Q: What does PBEsol give for the point defect P_Si (site 2 of 2) in monoclinic Ti₅Pt₅Ge₃Si₂ (Cm, monoclinic) (1 out of 6) (remark: doubtful: the moment doesn't fit the electron count, so bands are partly filled on this k-mesh)?
A: The calculated widest gap near the Fermi level is 0.840 eV and the calculated gap between filled and empty levels is 0.000 eV.

Task: estimate the PET-OMAD-S (machine-learned potential) result for hexagonal Y₃ZnGa₃Ge₂ (P-62m, hexagonal).
Answer: lowest optical phonon at the zone centre (negative if imaginary) 71.53 cm⁻¹

Q: What does optB88-vdW give for the neutral point defect V_La in tetragonal LaRhSn₃ (I4mm, tetragonal) (25-atom supercell)?
A: The density of states within about 0.4 eV of the Fermi level is 0.385 states/eV per atom.

Task: estimate the r2SCAN result for the neutral point defect V_Y (next to 3 Ga, 12 Rh and 1 Y) in monoclinic Y₃Rh₈Ga (Cm, monoclinic) (36-atom supercell).
Answer: density of states within about 0.4 eV of the Fermi level 0.799 states/eV per atom